Computed values

Al5GaNP2As3 [Cm], neutral antisite phosphorus on the arsenic sublattice (PAs) (site 2 of 3), relative to the pure elements, supercell of 36 atoms; DFT-LDA; formation energy -0.30 eV
Pb2ZrTiO6 [P4mm], neutral Ti interstitial, 30-atom cell, from the pure elements; PET-OMat-S (machine-learned potential); formation energy 1.88 eV
ordered InP0.8As0.2 [Cm], neutral indium vacancy (VIn) (site 4 of 5), relative to the pure elements, supercell of 30 atoms; SevenNet-l3i5+D3(BJ) (machine-learned potential); formation energy 2.92 eV
ordered Mg0.5Hg0.5I2 [P2_1/m], neutral antisite iodine on the mercury sublattice (IHg), relative to the pure elements, supercell of 24 atoms; PET-OMat-S+D3(BJ) (machine-learned potential); formation energy 1.19 eV
As2Te3, neutral Te-on-As antisite in a sheet, 30-atom cell, Te-rich; DFT-LDA (remark: doubtful: it includes the strain energy of another functional's geometry); formation energy 1.18 eV
ordered Sc0.5Al0.5N [P4/mmm], neutral scandium vacancy (VSc), relative to the pure elements, supercell of 64 atoms; PET-OMat-S (machine-learned potential); formation energy 8.67 eV
Cd3SeTe2 [P3m1], neutral Se vacancy, 24-atom cell, from the pure elements; PET-OMat-S+D3(BJ) (machine-learned potential); formation energy 2.56 eV
ZnTe [I-4m2], neutral Zn vacancy, under -1% of biaxial strain in the (001) plane, 32-atom cell, Te-rich; PET-OMat-S (machine-learned potential); formation energy 1.17 eV
cubic SrTiO3 [Pm-3m], neutral oxygen vacancy (VO), relative to the pure elements, supercell of 40 atoms; SevenNet-l3i5+D3(BJ) (machine-learned potential); formation energy 5.22 eV
RbAuIBr2 [P-1], neutral Br vacancy (4-fold site), 30-atom cell, from the pure elements; r2SCAN meta-GGA; formation energy 1.37 eV
Ag3CuI4 [P-43m], neutral Cu vacancy, 32-atom cell, from the pure elements; r2SCAN meta-GGA (remark: doubtful: it includes the strain energy of another functional's geometry); formation energy 0.17 eV
PtTe2 [P-3m1], neutral H interstitial, 27-atom cell, Te-rich; MACE-MPA-0 (machine-learned potential) (remark: doubtful: it includes the strain energy of another functional's geometry); formation energy 0.96 eV
fluorite-type Al2Cu [Fm-3m], neutral N interstitial, 24-atom cell, Al-rich; DFT (PBE) (remark: doubtful: it includes the strain energy of another functional's geometry); formation energy 1.03 eV
SiC [Imm2], neutral carbon self-interstitial (C_{i}), 32-atom supercell at -3% equibiaxial strain parallel to (110), C-rich growth conditions; SevenNet-0 (machine-learned potential); formation energy 4.37 eV
ordered W0.25Mo0.75S2 [Pmm2], neutral antisite tungsten on the molybdenum sublattice (WMo) (site 3 of 3), relative to the pure elements, supercell of 24 atoms; optB88-vdW (remark: doubtful: it includes the strain energy of another functional's geometry); formation energy 0.11 eV
PbSi2C3 [P6_3mc], neutral antisite silicon on the lead sublattice (SiPb), relative to the pure elements, supercell of 36 atoms; TPSS (remark: doubtful: it includes the strain energy of another functional's geometry); formation energy -5.17 eV
Hf2TaS5Se [P3m1], neutral sulfur vacancy (VS) (site 2 of 5), relative to the pure elements, supercell of 36 atoms; PBE+D3(BJ); formation energy 4.20 eV
ordered ZnS0.5Te0.5 [R3m], neutral tellurium vacancy (VTe), relative to the pure elements, supercell of 28 atoms; PBE+D4 (remark: doubtful: it includes the strain energy of another functional's geometry); formation energy 1.61 eV
Mg3Ni20B6 [Fm-3m], neutral nickel self-interstitial (Ni_{i}), relative to the pure elements, supercell of 29 atoms; DFT-LDA (remark: doubtful: it includes the strain energy of another functional's geometry); formation energy 1.86 eV
C3Si [P-4m2], neutral C-on-Si antisite, under +1% of biaxial strain in the (001) plane, 32-atom cell, Si-rich; SevenNet-0 (machine-learned potential); formation energy 0.92 eV
ordered WSe1.5Te0.5 [P-3m1], neutral antisite tellurium on the tungsten sublattice (TeW) (next to 6 Se), relative to the pure elements, supercell of 36 atoms; rev-vdW-DF2; formation energy 4.50 eV
SrPd2AsP [I4mm], neutral phosphorus vacancy (VP), relative to the pure elements, supercell of 25 atoms; r2SCAN meta-GGA; formation energy 1.50 eV
spinel ZnGa2O4 [Fd-3m], neutral Zn vacancy, 28-atom cell, from the pure elements; SevenNet-0 (machine-learned potential); formation energy 6.24 eV
AgCuAl [Imm2], neutral copper vacancy (VCu), relative to the pure elements, supercell of 27 atoms; r2SCAN+D4; formation energy 0.42 eV
ordered Zr0.25Ti0.75O2 [P2], neutral titanium self-interstitial (Ti_{i}), relative to the pure elements, supercell of 24 atoms; r2SCAN meta-GGA (remark: doubtful); formation energy 0.20 eV
Sc6GaTe2 [P-62m], neutral tellurium vacancy (VTe), relative to the pure elements, supercell of 27 atoms; DFT (PBE) (remark: doubtful: it includes the strain energy of another functional's geometry); formation energy 3.90 eV
Ge3N4 [P31c], neutral interstitial copper (Cu_{i}), 28-atom supercell, N-rich conditions; MACE-MPA-0 (machine-learned potential); formation energy 1.85 eV
TaAl [R-3m], neutral tantalum vacancy (VTa), 32-atom supercell, Ta-rich conditions; revPBE (remark: doubtful: it includes the strain energy of another functional's geometry); formation energy 1.96 eV
CsICl2 [R-3m], neutral chlorine vacancy (VCl), relative to the pure elements, supercell of 32 atoms; SevenNet-0 (machine-learned potential) (remark: doubtful: it relaxed to a cell whose proportions differ from the given one's by over 8%); formation energy 1.32 eV
MgZn2O3 [R3], neutral oxygen vacancy (VO) (site 1 of 4), relative to the pure elements, supercell of 24 atoms; PBE+D3(BJ) (remark: doubtful: it includes the strain energy of another functional's geometry); formation energy 4.10 eV
LiCdGa2 [P2/m], neutral antisite gallium on the cadmium sublattice (GaCd) (site 2 of 2), relative to the pure elements, supercell of 24 atoms; DFT (PBEsol); formation energy 0.04 eV
ordered NbW0.5Mo0.5Se4 [Pmm2], neutral tungsten self-interstitial (W_{i}), relative to the pure elements, supercell of 24 atoms; rev-vdW-DF2; formation energy 1.97 eV